Relaxed structures from a DFT study of O on As's site in AlAs (F-43m)

They can include metastable forms, forms that only their symmetry keeps from distorting, and reference structures, such as a clean host or a free molecule. Many lattices were held, and may come from another functional. Learned potentials proposed many of the starting structures, and made any amorphous part.

A supercell with the defect (32 Al, 31 As and 1 O atoms, charge +1), relaxed in HSE06:
64
Lattice="0 0 11.3573 0 11.3574 0 -11.3574 0 0" pbc="T T T"
Al -5.657 0.022 0.007
Al 0 0.023 0
Al -8.52 2.843 0.047
Al -5.652 5.679 0
Al -2.84 8.515 0.043
Al -2.696 2.978 0.359
As -10.069 1.53 1.438
As -7.075 4.254 1.425
As -4.149 6.971 1.443
As -9.883 7.146 1.437
As -7.072 9.964 1.45
As -1.424 9.956 1.422
As -4.247 1.431 1.467
O -1.752 3.922 1.757
Al -0.353 2.977 2.702
Al -2.696 5.32 2.701
Al -8.588 0.037 2.837
Al -8.52 5.631 2.836
Al -5.639 8.445 2.837
Al -0.039 8.512 2.832
Al -5.709 2.803 2.876
Al -2.87 11.324 2.872
As -10.068 4.241 4.148
As -1.436 6.969 4.146
As -1.469 1.432 4.247
As -4.247 4.212 4.248
As -7.111 7.07 4.247
As -9.969 9.928 4.247
As -7.143 1.401 4.278
As -4.278 9.895 4.276
Al -8.588 2.842 5.642
Al -2.833 8.447 5.636
Al -0.008 0.022 5.657
Al -2.87 2.807 5.713
Al -5.657 5.672 5.656
Al 0.001 5.679 5.656
Al -8.513 8.523 5.657
Al -5.694 11.341 5.695
As -9.968 1.431 7.108
As -4.277 1.403 7.141
As -7.072 4.229 7.072
As -1.423 4.257 7.08
As -9.936 7.103 7.073
As -4.248 7.073 7.104
As -7.109 9.929 7.107
As -1.452 9.967 7.069
Al -8.513 0.021 8.513
Al -0.039 2.846 8.524
Al -2.839 5.636 8.52
Al -8.459 5.701 8.461
Al -5.656 8.525 8.511
Al -11.338 8.577 8.459
Al -2.833 0.042 8.588
Al -5.639 2.842 8.591
As -9.883 4.241 9.89
As -7.072 7.104 9.932
As -1.449 7.156 9.88
As -9.936 9.963 9.934
As -7.111 1.432 9.966
As -4.249 9.932 9.963
As -1.437 1.533 10.067
As -4.149 4.235 10.065
Al -11.01 6.037 10.999
Al -8.459 8.575 11.335

A supercell with the defect (32 Al, 31 As and 1 O atoms, charge +1), relaxed in PBEsol:
64
Lattice="0 0 11.3573 0 11.3574 0 -11.3574 0 0" pbc="T T T"
Al -5.657 0.024 0.005
Al -2.842 8.517 0.046
Al -8.518 2.842 0.052
Al -2.69 2.983 0.36
As -10.07 1.532 1.441
As -7.07 4.254 1.425
As -4.146 6.969 1.449
As -9.882 7.143 1.443
As -1.423 9.96 1.42
As -4.245 1.432 1.463
As -7.07 9.965 1.452
O -1.742 3.93 1.748
Al -0.351 2.982 2.696
Al -2.69 5.319 2.696
Al -8.59 0.037 2.836
Al -8.518 5.627 2.837
Al -5.637 8.443 2.837
Al -0.041 8.512 2.831
Al -5.707 2.802 2.877
Al -2.87 11.324 2.872
As -10.07 4.238 4.147
As -1.44 6.967 4.142
As -1.467 1.436 4.243
As -4.245 4.215 4.246
As -7.113 7.071 4.246
As -9.971 9.926 4.247
As -7.144 1.399 4.28
As -4.278 9.895 4.278
Al -8.59 2.843 5.642
Al -2.832 8.445 5.634
Al -0.008 0.023 5.656
Al -2.87 2.807 5.712
Al -11.356 5.681 5.654
Al -5.657 5.674 5.655
Al -8.515 8.523 5.657
Al -5.695 11.34 5.696
As -9.971 1.431 7.11
As -4.278 1.401 7.141
As -7.07 4.227 7.071
As -1.423 4.259 7.076
As -9.936 7.101 7.074
As -4.249 7.073 7.104
As -7.111 9.928 7.108
As -1.455 9.968 7.068
Al -8.515 0.022 8.513
Al -0.041 2.848 8.524
Al -2.842 5.633 8.519
Al -8.46 5.7 8.463
Al -5.656 8.526 8.511
Al -11.34 8.575 8.461
Al -2.832 0.044 8.591
Al -5.637 2.842 8.593
As -9.882 4.236 9.893
As -7.072 7.104 9.932
As -1.458 7.158 9.878
As -9.936 9.962 9.935
As -7.113 1.433 9.965
As -4.249 9.932 9.963
As -1.44 1.537 10.068
As -4.146 4.23 10.067
Al -11.021 6.03 11.006
Al -8.46 8.573 11.336
Al -11.356 0.024 11.355
Al -5.649 5.681 11.355

A supercell with the defect (32 Al, 31 As and 1 O atoms, charge +1), relaxed in RPBE:
64
Lattice="0 0 11.3573 0 11.3574 0 -11.3574 0 0" pbc="T T T"
Al -5.658 0.023 0.005
Al -2.844 8.519 0.047
Al -8.517 2.84 0.052
Al -2.688 2.985 0.346
As -10.064 1.528 1.442
As -7.07 4.255 1.424
As -4.149 6.973 1.449
As -9.891 7.136 1.448
As -1.422 9.96 1.42
As -4.242 1.435 1.46
As -7.074 9.962 1.451
O -1.722 3.952 1.727
Al -0.338 2.984 2.694
Al -2.688 5.332 2.694
Al -8.587 0.036 2.836
Al -8.517 5.627 2.839
Al -5.639 8.446 2.835
Al -0.042 8.515 2.834
Al -5.704 2.804 2.874
Al -2.869 11.327 2.871
As -1.44 6.972 4.146
As -1.463 1.438 4.241
As -10.064 4.236 4.151
As -4.242 4.219 4.244
As -7.112 7.072 4.247
As -9.968 9.927 4.249
As -7.141 1.401 4.278
As -4.277 9.897 4.276
Al -8.587 2.843 5.643
Al -2.832 8.447 5.636
Al -0.007 0.023 5.656
Al -2.869 2.808 5.709
Al -11.355 5.681 5.654
Al -5.658 5.673 5.655
Al -8.515 8.523 5.659
Al -5.694 11.341 5.695
As -9.968 1.43 7.109
As -4.277 1.402 7.139
As -7.074 4.228 7.074
As -1.422 4.259 7.075
As -9.937 7.1 7.077
As -4.25 7.074 7.104
As -7.11 9.928 7.108
As -1.454 9.966 7.07
Al -8.515 0.019 8.513
Al -0.042 2.845 8.521
Al -2.844 5.632 8.517
Al -8.468 5.696 8.47
Al -5.659 8.524 8.512
Al -11.343 8.57 8.466
Al -2.832 0.043 8.589
Al -5.639 2.843 8.59
As -9.891 4.231 9.9
As -7.074 7.101 9.935
As -1.463 7.151 9.885
As -9.937 9.959 9.936
As -7.112 1.432 9.964
As -4.25 9.932 9.962
As -1.44 1.533 10.064
As -4.149 4.23 10.063
Al -11.036 6.015 11.021
Al -8.468 8.566 11.34
Al -11.355 0.024 11.355
Al -5.649 5.681 11.355
